DFT results

When NbTa$_4$ (space group I4/m) is calculated with PBEsol, the lowest zone-center optical phonon frequency (negative if imaginary) is 107.4 cm-1. When Pd$_2$Sn$_3$Y$_3$ (space group P-62m) is calculated with PBEsol, the lowest zone-center optical phonon frequency (negative if imaginary) is 71.46 cm-1. We ran PBEsol on silver(II) sulfate (space group I-4) and found that its lowest zone-center optical phonon frequency (negative if imaginary) is -36.24 cm-1. We ran PET-OMat-S (machine-learned potential) on CdCsLiTe$_2$ (space group I-4m2) and found that its lowest zone-center optical phonon frequency (negative if imaginary) is 40.55 cm-1. We ran PBEsol on In2Ga2AsSb3 (space group P3m1) and found that its lowest zone-center optical phonon frequency (negative if imaginary) is 26.33 cm-1. When BiGaPt$_2$Zr$_2$ (space group I-42d) is calculated with PET-OMat-S (machine-learned potential), the lowest zone-center optical phonon frequency (negative if imaginary) is 81.53 cm-1. When RhPt2Zn (space group R-3m) is calculated with PBEsol, the lowest zone-center optical phonon frequency (negative if imaginary) is 58.81 cm-1. When BCuHg$_2$S$_4$ (space group I-4) is calculated with PET-OMAD-S (machine-learned potential), the lowest zone-center optical phonon frequency (negative if imaginary) is 38.62 cm-1. We ran PBEsol on Mg3La4Ge (space group P4/mmm) and found that its lowest zone-center optical phonon frequency (negative if imaginary) is 44.26 cm-1. When Au$_4$MgTi (space group P4/mmm) is calculated with PBEsol, the lowest zone-center optical phonon frequency (negative if imaginary) is 62.52 cm-1. We ran PBEsol on P$_3$Y$_2$Zr (space group I4/mmm) and found that its lowest zone-center optical phonon frequency (negative if imaginary) is 103.5 cm-1. We ran LDA+SOC on MgZrRhIn (space group F-43m) and found that its lowest zone-center optical phonon frequency (negative if imaginary) is 149.4 cm-1. We ran EAM (force field) on FeNi$_2$Pt$_2$ (space group R3m) and found that its lowest zone-center optical phonon frequency (negative if imaginary) is 44.75 cm-1. When F$_6$RaSr$_2$ (space group I4/mmm) is calculated with PET-MAD-S 1.6+D3(BJ) (machine-learned potential), the lowest zone-center optical phonon frequency (negative if imaginary) is 73.55 cm-1. We ran MACE-MPA-0 (machine-learned potential) on AlCoHfRu (space group F-43m) and found that its lowest zone-center optical phonon frequency (negative if imaginary) is 173.1 cm-1. We ran SevenNet-0 (machine-learned potential) on N$_2$PSnZr$_4$ (space group P-6m2) and found that its lowest zone-center optical phonon frequency (negative if imaginary) is 71.77 cm-1.